First-principles data

gas-phase ion-pair formation e⁻ + Si(OMe)3(dmae) → Si(OMe)2(dmae)⁺ + OCH3⁻ + e⁻, dmae: 2-dimethylaminoethoxo
functional: ωB97M-V//ωB97X-D3(BJ)
remark: not checked against measurements
thermochemical threshold at 0 K: 7.47 eV

gas-phase ion-pair formation e⁻ + SbH2(OtBu) → SbH2⁻ + OtBu⁺ (rearranged) + e⁻
functional: ωB97M-V//ωB97X-D3(BJ)
remark: not checked against measurements
thermochemical threshold at 0 K: 7.20 eV